First-principles data

compound & space group & theory & density of states at the Fermi level [per eV per atom] \\
\hline
Ta$_2$V$_3$B$_2$ & #12 & r²SCAN & 0.65 \\
Cr$_2$TeSe$_2$ & #71 & r²SCAN & 0.30 \\
TaNb$_2$Mo$_3$ & #123 & r²SCAN & 0.57 \\
LaGaN & #166 & r²SCAN & 0.035 \\